{"compound": "Ru(CO)4 adsorbed on Ru/Si-terminated CsCl-type RuSi(110) precovered with 10.3 H per nm²", "system": "0.97 nm² cell", "method": "r2SCAN+rVV10//rev-vdW-DF2", "remark": "the same calculation in rev-vdW-DF2 missed its lab check on clean surfaces; the layer rearranges into a higher form than its reference, and a lower one may exist; it may split as it lands", "surface binding energy of the adsorbate, Eb (negative if bound) [eV]": -3.45, "weakening of adsorption relative to the clean surface (positive if weaker) [eV]": 0.24}
{"compound": "monoclinic ZrO2", "space_group": "P21/c", "system": "Si on Zr's site, charge 0, C1 symmetry", "method": "HSE06 at r2SCAN's lattice", "remark": "the structure may be metastable in r2SCAN", "interatomic distance d_Si–O from the defect Si, averaged over 3 adjacent O atoms [Å]": 1.651}